First-principles data

Compound & Space group & Theory & Volume [Å³ per atom] \\
\hline
rhombohedral Zr$_{3}$S$_{3}$Se$_{2}$Te & R3 & r²SCAN+D3(BJ) & 25.3 \\